La2Rh3GaSi4 in P-4m2, neutral V_Si (site 1 of 3), 30-atom cell by PBEsol → DOS within ~0.4 eV of EF 0.553 states/eV per atom
C15 NbCr2 in Fd-3m by AM05 → DOS within ~0.4 eV of EF 1.139 states/eV per atom
Mg3Y2Co2 in Cmmm, neutral Y_Co, 35-atom cell by r2SCAN+rVV10 → DOS within ~0.4 eV of EF 0.637 states/eV per atom, spin polarization near the Fermi level -8.64 %, total spin magnetic moment of the cell 6.928 μB, maximum local spin moment 1.504 μB
Sc3Se2 in Pnma, Zr_Sc (site 2 of 3), 1 in 24 by PBEsol → DOS within ~0.4 eV of EF 0.631 states/eV per atom